First-principles data

[DFT-PBEsol] Nb4CuAgAl6 [C2/m, No. 12]: bulk modulus K = 146 GPa
[DFT-PBEsol] ordered Ba2ZnSb1.5P0.5 [Cm, No. 8]: bulk modulus K = 37 GPa
[SevenNet-0 (machine-learned potential)] CaMgAu2Sn [I-4m2, No. 119]: bulk modulus K = 64 GPa
[DFT-r2SCAN] NiGaSn [F-43m]: bulk modulus K = 106 GPa
[DFT (LDA)] Rb2KTlCl4 [P2/m, No. 10]: bulk modulus K = 24 GPa
[DFT-PBEsol] BaFeSO6 [P312, No. 149]: bulk modulus K = 125 GPa
[DFT-PBEsol] TiRhCuAl [F-43m, No. 216]: bulk modulus K = 179 GPa
[AM05] Ba3La [Fm-3m, No. 225]: bulk modulus K = 12 GPa
[DFT-PBEsol] Ir4Ni [Immm, No. 71]: bulk modulus K = 357 GPa
[DFT-HSE06] AgAuAlAsS4 [P1] (remark: doubtful: it relaxed to a cell whose proportions differ from the given one's by over 8%): bulk modulus K = 20 GPa
[DFT-PBEsol] ordered Hg0.5Zn0.5Se0.25Te0.75 [P-4m2, No. 115]: bulk modulus K = 48 GPa
[DFT-PBEsol] La2AgSn3 [Cm, No. 8]: bulk modulus K = 67 GPa